Computed values

HSE06 predicts that Ga-site K in wurtzite gallium nitride (No. 186) (charge +1, spin 3/2, about Cs symmetry, nucleus: Ga with 4 N at 1.95 Å, 2.79 Å from the atom with the most spin) (remark: a state with opposed spins is lower; the ground state is unsure; the isotropic part lacks core polarization) has a Fermi contact term for ⁶⁹Ga of -3.46 MHz and a b(⁶⁹Ga) (axial hf term, A∥ = a + 2b) of 0.12 MHz.